{"compound": "HgMg2SSeTe", "space_group": "No. 6", "method": "DFT-r2SCAN", "remark": "doubtful: it includes the strain energy of another functional's geometry", "energy of mixing from HgMg2S2Se and HgMg2Te2Se in the P3m1 structure [meV/atom]": 14.20}
{"compound": "CsLiPbSe2", "space_group": "No. 12", "system": "(110) surface plane, 8.6 Å film", "method": "r2SCAN+rVV10", "ionization energy [eV]": 4.0}
{"compound": "Zr2TiNbN4", "space_group": "P-6m2", "system": "(11-20) surface, 6.1 Å film", "method": "DFT-PBEsol", "surface energy [J/m²]": 2.7}
{"compound": "Ge2SiC", "space_group": "R3m", "system": "S substituting for C, 14.3% S", "method": "GFN1-xTB (tight binding)", "remark": "doubtful: it relaxed to a cell whose proportions differ from the given one's by over 8%", "density of states within about 0.4 eV of the Fermi level [states/eV per atom]": 0.349}
{"compound": "Sb2Ti5Zn", "space_group": "No. 140", "system": "(101) surface plane, 6.9 Å film", "method": "DFT-r2SCAN", "work function [eV]": 3.7}
{"compound": "Ag15In4Sb", "space_group": "No. 123", "system": "neutral In vacancy (site 2 of 2), 40-atom cell", "method": "DFT-PBEsol", "density of states within about 0.4 eV of the Fermi level [states/eV per atom]": 0.295}
{"compound": "Al3IrMo3Pt", "space_group": "No. 146", "system": "neutral Ir vacancy, 32-atom cell, from the pure elements", "method": "DFT-PBEsol", "formation energy [eV]": 3.1}
{"compound": "In2IrO6", "space_group": "No. 58", "system": "(001) surface plane, 17.4 Å film", "method": "DFT-r2SCAN", "computed band gap [eV]": 0.0}
{"compound": "HN2P", "space_group": "No. 19", "system": "(100) surface plane, 9.3 Å film", "method": "HISS", "remark": "doubtful: it includes the strain energy of another functional's geometry", "surface energy [J/m²]": 2.4}
{"compound": "C2GeTi4Zn", "space_group": "No. 187", "method": "GAM", "density of states within about 0.2 eV of the Fermi level [states/eV per atom]": 0.484}
{"compound": "Ca2AsI", "space_group": "R-3m", "system": "(11-20) surface, 6.5 Å film", "method": "DFT-r2SCAN", "surface energy [J/m²]": 0.8}
{"compound": "AlInN3Sc", "space_group": "No. 10", "system": "neutral In vacancy (site 2 of 2), 48-atom cell", "method": "r2SCAN+D3(BJ)", "remark": "doubtful", "net spin moment of the cell [μB]": 1.074}
{"compound": "AlPd2Zr3", "space_group": "No. 123", "method": "PET-MAD-S 1.6 (machine-learned potential)", "remark": "doubtful: it relaxed to a cell whose proportions differ from the given one's by over 8%", "lowest optical phonon at the zone centre (negative if imaginary) [cm⁻¹]": 75.35}
{"compound": "Pt2Sn3", "space_group": "No. 194", "method": "MS-PBEl", "density of states within about 0.4 eV of the Fermi level [states/eV per atom]": 0.322}
{"compound": "GaNbO4 (gallium niobate)", "space_group": "No. 109", "method": "SevenNet-l3i5 (machine-learned potential)", "elastic constant C44 [GPa]": 76.08, "Poisson's ratio (Hill average)": 0.322, "longitudinal speed of sound in a polycrystal [km/s]": 7.335, "transverse speed of sound in a polycrystal [km/s]": 3.757, "elastic Debye temperature [K]": 557.2}
{"compound": "Cd3STe2", "space_group": "No. 1", "system": "substitutional I impurity at the Te site (site 1 of 4), 1 in 8", "method": "PBEsol+D3(BJ)", "remark": "doubtful: it includes the strain energy of another functional's geometry", "substitution energy [eV]": -0.2}
{"compound": "Zr2NiCu3Si4", "space_group": "P-4m2", "system": "Ag substituting for Cu (site 1 of 3), 1 in 12", "method": "PBEsol+DMFT", "largest lasting moment of a d shell in the paramagnet [μB]": 0.000, "largest instantaneous moment of a d shell [μB]": 0.943}
{"compound": "kesterite copper zinc germanium sulfide", "system": "substitutional W impurity at the Zn site, 1 in 4", "method": "DFT-PBEsol", "substitution energy [eV]": 3.0}
{"compound": "Ge2Mg3", "space_group": "No. 96", "method": "rMS-RPBEl", "density of states within about 0.4 eV of the Fermi level [states/eV per atom]": 0.309}
{"compound": "Pd12In3Sb", "space_group": "P4/mmm", "system": "neutral Pd vacancy (site 1 of 5), 32-atom cell", "method": "DFT-r2SCAN", "mean outward shift of the defect site's first shell of neighbours [Å]": -0.029, "largest shift of a host atom [Å]": 0.049}
{"compound": "C2Hf5P2Zr", "space_group": "No. 38", "method": "PET-OMAD-S (machine-learned potential)", "bulk modulus [GPa]": 168}
{"compound": "ScGa2Al3N6", "space_group": "P3m1", "method": "DFT-HSE06", "computed widest gap near the Fermi level [eV]": 4.023, "computed gap between filled and empty levels [eV]": 4.023}
{"compound": "Mg5Pd", "space_group": "No. 157", "method": "rMS-RPBEl", "density of states within about 0.4 eV of the Fermi level [states/eV per atom]": 0.377}
{"compound": "MgCN2 (magnesium cyanamide)", "space_group": "No. 62", "system": "(010) surface plane, 6.5 Å film", "method": "DFT (LDA)", "remark": "doubtful: it includes the strain energy of another functional's geometry", "surface energy [J/m²]": 0.9}